Be4Hf3LuGe4 (space group P-6m2) by PBEsol => total magnetic moment per atom 0.00 Bohr magnetons per atom
Nb2Sc (space group P-3m1) by r2SCAN => total magnetic moment per atom 0.00 Bohr magnetons per atom
TiAlSbO6 (space group P4_2nm) by r²SCAN+U => total magnetic moment per atom 0.00 Bohr magnetons per atom
Re2IrB6 (space group Cmcm) by r2SCAN => total magnetic moment per atom 0.00 Bohr magnetons per atom
V2CH2 (space group P-3m1) by PBEsol => total magnetic moment per atom 0.00 Bohr magnetons per atom
CaGeN2 (space group P4_12_12) by r2SCAN => total magnetic moment per atom 0.00 Bohr magnetons per atom
Li7Si2B18 (space group Amm2) by r2SCAN => total magnetic moment per atom 0.00 Bohr magnetons per atom
Pt5SbSe3 (space group Pc) by r2SCAN => total magnetic moment per atom 0.00 Bohr magnetons per atom
YCa2C6 (space group Immm) by r2SCAN => total magnetic moment per atom 0.00 Bohr magnetons per atom
Th2SiH2S (space group P-3m1) by r2SCAN => total magnetic moment per atom 0.00 Bohr magnetons per atom
NiCdO2 (space group R-3m) by r²SCAN+U => total magnetic moment per atom 0.00 Bohr magnetons per atom
AlSc3N2 (space group P6_3/mmc) by r2SCAN => total magnetic moment per atom 0.00 Bohr magnetons per atom
Cs2NO3I (space group Pnma) by r2SCAN => total magnetic moment per atom 0.00 Bohr magnetons per atom
PbLa2Se (space group I4_1/amd) by r²SCAN+rVV10 => total magnetic moment per atom 0.00 Bohr magnetons per atom
Mg6CdO7 (space group R-3m) by HSE06 => total magnetic moment per atom 0.00 Bohr magnetons per atom
PdPtP4 (space group P21/c) by r²SCAN+rVV10 => total magnetic moment per atom 0.00 Bohr magnetons per atom